Simulation summary

Task: estimate the HSE06 on r²SCAN geometries result for Zn₂SnO₄ (P₄₁₂₂):Si_Sn 25%, 3.1×10²¹ cm⁻³ (periodic charge-neutral doping, pristine r2SCAN lattice constants, SOC not included) (remark: not checked against measurements; other states lie between the host-like edges).
Answer: computed gap between occupied and unoccupied bands of the doped supercell at the sampled k-points 2.999 eV

Task: estimate the PBEsol on rescaled r²SCAN geometries result for cleavage through a sheet of N on Si sites in the (111) plane of CoSi2 (space group Fm-3m) (fluorite-type structure, 2.05 N per nm² or 1 per 4 primitive cells of the plane, neutral cell, cut between atomic planes 1.53 Å apart, with Si outermost on both sides) (remark: not checked against measurements; may be of another magnetic state).
Answer: change in relaxed work of separation per N atom (bulk-to-surface segregation energy, negative if embrittling) -1.73 eV, change in relaxed work of separation ΔW_sep/W_sep,0 relative to the pure crystal -16.5 % and relaxed work of separation W_sep (both surfaces combined) 2.86 J/m²

Q: What does transition-state theory on r²SCAN+rVV10 give for the reaction O-H* + WF6 → O-WF5* + HF (first ligand exchange) on AlN(101̄0) with full OH coverage of the surface Al sites and full H coverage of the surface N sites (one per site) (0.93 nm² surface cell) (remark: this method missed its lab check on barriers; other bonds change too; the products lie above the transition state)?
A: The log₁₀ of the first-order rate constant for reaction from the adsorbed state, in s⁻¹, at 100 °C is 8.2, the log₁₀ of the first-order rate constant for reaction from the adsorbed state, in s⁻¹, at 200 °C is 9.3, the log₁₀ of the first-order rate constant for reaction from the adsorbed state, in s⁻¹, at 300 °C is 10.0 and the log₁₀ of the first-order rate constant for reaction from the adsorbed state, in s⁻¹, at 400 °C is 10.5.

Task: estimate the hybrid DFT (HSE06) result for vanadium (V, which isn't a vacancy) on Zn's site in wurtzite ZnO (space group P63mc) (charge +1, spin 1, about C3v symmetry, nucleus: O with 4 Zn at 1.97 to 2.01 Å, 3.15 Å from the atom with the most spin).
Answer: smallest-magnitude principal value of the ¹⁷O hyperfine tensor 0.33 MHz, ¹⁷O HFC principal value A_ii (second largest in magnitude) 0.33 MHz, ¹⁷O principal hyperfine coupling constant (largest in magnitude) -0.60 MHz and core spin-polarisation contribution to A_iso(¹⁷O) -0.03 MHz

Q: What does HSE06 on r²SCAN geometries give for a Zn atom (neighbours O at 1.89, 2.06 and 2.08 Å; H at 1.74 Å; nearest metal Zn at 2.94 Å; 1.74 Å from the defect) at an O vacancy holding two H (charge +2; as one H on metal and a hydroxyl; the missing O was bonded to 1 In and 2 Zn; nearest metals Zn at 1.7 Å, In at 2.1 Å, Zn at 2.5 Å, In at 3.4 Å and In at 3.5 Å) in amorphous In-Zn oxide (In:Zn = 2:1) (remark: such values missed their lab check; a learned potential made the glass)?
A: The ⁶⁷Zn quadrupolar coupling constant C_Q is -17.2 MHz and the quadrupole asymmetry parameter η is 0.51.

Q: What does PBEsol on r²SCAN geometries give for vacancy-mediated indium diffusion in cubic RuTi (space group Pm3̄m) (occupying the Ti lattice site, associated with a missing Ti atom) (remark: not checked against measurements; an upper bound; activation energies built on it missed their lab check)?
A: The 3D migration barrier is 2.60 eV and the highest saddle-point energy for solute jumps, relative to the most stable solute–vacancy pair is 2.41 eV.

Task: estimate the DFT (r2SCAN) result for the B_Ga-V_N associate in wurtzite GaN (charge +3, Cs symmetry, local vibrational mode: the 7th highest of 9, in a phonon gap).
Answer: proportion of the vibrational mode's kinetic energy carried by an N neighbour 1.52 Å away from the B of the defect (greater share of 2 such neighbours) 0.28, fractional contribution to the mode's kinetic energy from the smaller contributor of 2 nitrogen atoms 1.52 Å from the defect's boron 0.24, fraction of the mode's kinetic energy localized on the defect's B atom 0.17 and mode kinetic energy fraction on N at 1.53 Å from the defect's B 0.12

Q: What does DFT (r2SCAN) give for an O atom (bonded to 5 Zn; 2.47 Å from the defect) at an O vacancy (charge 0; the missing O was bonded to 4 Zn; nearest metals Zn at 1.6 Å, Zn at 1.7 Å, Zn at 1.9 Å, Zn at 2.4 Å and Zn at 3.1 Å) in amorphous Ga-Zn oxide (Ga:Zn = 1:5) (remark: not checked against measurements; a learned potential made the glass; with the core hole its sign may differ)?
A: The initial-state contribution to the O 1s binding energy shift from the average over O atoms in the defect-free film is -0.23 eV and the initial-state contribution to the O 1s binding energy shift, referenced to the same atom with no defect present is 0.04 eV.

Task: estimate the HSE06 ΔSCF on r²SCAN geometries result for a Zn atom (neighbours O at 1.90, 1.96 and 2.00 Å; H at 1.64 Å; nearest metal Zn at 2.70 Å; 1.64 Å from the defect) at an O vacancy with one H 3.1 Å away (charge -1; as H on metal; the missing O was bonded to 1 In, 1 Ga and 2 Zn; the metals nearest to the vacant site are In at 1.7 Å, In at 2.1 Å, Zn at 2.2 Å, Ga at 2.7 Å and Zn at 3.2 Å) in amorphous InGaZnO_x (In/Ga/Zn molar ratio 1/1/2) (remark: not checked against measurements; a learned potential made the glass; metals trap two of the electrons, and in HSE06 such forms are almost never as stable as charge +1; includes a lasting rearrangement of the glass; without the cell's charged background, about 0.2 eV higher per unit of positive charge).
Answer: Zn 2p BE shift vs. mean Zn BE of the defect-free film -0.23 eV

Task: estimate the r²SCAN + one-dimensional multiphonon theory with HSE06 coupling result for the C_Si-Feᵢ associate in diamond cubic Si (space group Fd3̄m) (spin-polarized, total moment 3 μB at charge state +1 and 2 μB at charge state 0, not the lowest-energy structure but a metastable one at charge state +1) (remark: the pair isn't bound at some charges; from an extrapolated curve; other routes probably dominate; such values missed their lab check badly, and real capture can be far faster).
Answer: direct nonradiative multiphonon electron capture cross section at room temperature, initial charge state +1 1.3e-19 cm²

Q: What does transition-state theory on r²SCAN+rVV10 give for Fe₁ on the siloxane-bridged α-quartz SiO₂(0001) surface (remark: this method missed its lab check on barriers; a lower route may have been missed; the prefactor is assumed, and may be tenfold off; only a scale, as the barrier is under 3 kT)?
A: The per-path rate constant for hopping in the direction with the second-lowest barrier at 400 °C is 1.2e+12 s⁻¹.

Task: estimate the DFT-PBEsol result for a lone N ad-atom on Nb(110) (remark: not checked against measurements).
Answer: energy change on adsorbing an isolated atom on the surface (negative if bound) -8.160 eV